1. Ba2Mg6Ag3 [P-62m]: DFT (r2SCAN) average Bader volume per Ba atom 30.7 Å³, average Bader volume per Mg atom 17.4 Å³, average Bader volume per Ag atom 47.0 Å³
2. monoclinic Al9BO19Si2 [No. 8]: DFT (r2SCAN) average Bader volume per Al atom 3.4 Å³, average Bader volume per Si atom 2.8 Å³, average Bader volume per B atom 1.6 Å³, average Bader volume per O atom 15.0 Å³
3. tetragonal Sb10Sr11 [No. 139]: r2SCAN+rVV10 average Bader volume per Sr atom 21.4 Å³, average Bader volume per Sb atom 47.8 Å³
4. monoclinic AgCa2Ga2 [No. 12]: DFT (r2SCAN) average Bader volume per Ca atom 15.5 Å³, average Bader volume per Ag atom 27.2 Å³, average Bader volume per Ga atom 30.1 Å³
5. triclinic K4O3Zn [No. 2]: DFT (r2SCAN) average Bader volume per K atom 20.1 Å³, average Bader volume per Zn atom 14.8 Å³, average Bader volume per O atom 19.2 Å³
6. tetragonal Ru2SnU2 [No. 127]: DFT (r2SCAN) average Bader volume per U atom 19.8 Å³, average Bader volume per Ru atom 19.4 Å³, average Bader volume per Sn atom 22.7 Å³
7. monoclinic Ca2Ga3Sr2 [No. 12]: DFT (r2SCAN) average Bader volume per Sr atom 24.5 Å³, average Bader volume per Ca atom 17.9 Å³, average Bader volume per Ga atom 43.3 Å³
8. monoclinic BCsSe3 [No. 14]: r2SCAN+rVV10 average Bader volume per Cs atom 38.0 Å³, average Bader volume per B atom 6.5 Å³, average Bader volume per Se atom 32.2 Å³
9. tetragonal Al4Ir3La2Ni [No. 115]: DFT (r2SCAN) average Bader volume per La atom 20.6 Å³, average Bader volume per Ni atom 18.4 Å³, average Bader volume per Ir atom 32.4 Å³, average Bader volume per Al atom 7.3 Å³
10. orthorhombic Pd2Te6V [No. 58]: r2SCAN+rVV10 average Bader volume per Pd atom 18.6 Å³, average Bader volume per V atom 11.8 Å³, average Bader volume per Te atom 29.3 Å³
11. rhombohedral Hf2MgRh4Sn [No. 166]: DFT (r2SCAN) average Bader volume per Mg atom 5.2 Å³, average Bader volume per Hf atom 12.9 Å³, average Bader volume per Rh atom 20.8 Å³, average Bader volume per Sn atom 16.9 Å³
12. Y2Ni4GeAs3 [P-4m2]: DFT (r2SCAN) average Bader volume per Y atom 14.9 Å³, average Bader volume per Ni atom 13.4 Å³, average Bader volume per Ge atom 16.5 Å³, average Bader volume per As atom 19.2 Å³
13. NiPd3As2 [Ibam]: DFT (r2SCAN) average Bader volume per Ni atom 10.6 Å³, average Bader volume per Pd atom 16.6 Å³, average Bader volume per As atom 15.7 Å³
14. orthorhombic AlLa2MgSe5 [No. 36]: r2SCAN+rVV10 average Bader volume per La atom 22.5 Å³, average Bader volume per Mg atom 6.1 Å³, average Bader volume per Al atom 6.0 Å³, average Bader volume per Se atom 32.7 Å³
15. cubic LaH3 (lanthanum(III) hydride) [No. 225]: DFT (r2SCAN) average Bader volume per La atom 19.5 Å³, average Bader volume per H atom 7.9 Å³
16. triclinic C12H12HgI2N2 [No. 2]: r2SCAN+rVV10 average Bader volume per N atom 13.4 Å³, average Bader volume per H atom 6.7 Å³, average Bader volume per Hg atom 24.7 Å³, average Bader volume per C atom 9.9 Å³, average Bader volume per I atom 50.3 Å³
17. cubic O6PtSe2 [No. 205]: DFT (r2SCAN) average Bader volume per Pt atom 12.2 Å³, average Bader volume per Se atom 15.8 Å³, average Bader volume per O atom 13.6 Å³
18. tetragonal AuHf4Rh [No. 123]: DFT (r2SCAN) average Bader volume per Hf atom 17.5 Å³, average Bader volume per Rh atom 22.2 Å³, average Bader volume per Au atom 24.6 Å³
19. tetragonal CCoGaY2 [No. 123]: DFT (r2SCAN) average Bader volume per Y atom 15.7 Å³, average Bader volume per Co atom 16.9 Å³, average Bader volume per Ga atom 29.4 Å³, average Bader volume per C atom 14.0 Å³
20. hexagonal CuNiSiSr [No. 187]: DFT (r2SCAN) average Bader volume per Sr atom 20.3 Å³, average Bader volume per Ni atom 17.2 Å³, average Bader volume per Cu atom 17.1 Å³, average Bader volume per Si atom 20.9 Å³
21. monoclinic Cl8Cs2Th [No. 12]: r2SCAN+rVV10 average Bader volume per Cs atom 38.9 Å³, average Bader volume per Th atom 20.2 Å³, average Bader volume per Cl atom 34.1 Å³
22. hexagonal MgTe (magnesium telluride) [No. 176]: r2SCAN+rVV10 average Bader volume per Mg atom 7.7 Å³, average Bader volume per Te atom 61.8 Å³
23. orthorhombic AlNi5Y12 [No. 71]: DFT (r2SCAN) average Bader volume per Y atom 21.7 Å³, average Bader volume per Ni atom 27.8 Å³, average Bader volume per Al atom 44.1 Å³
24. tetragonal Ge2LaNbTa [No. 119]: DFT (r2SCAN) average Bader volume per La atom 21.6 Å³, average Bader volume per Ta atom 19.1 Å³, average Bader volume per Nb atom 17.9 Å³, average Bader volume per Ge atom 22.7 Å³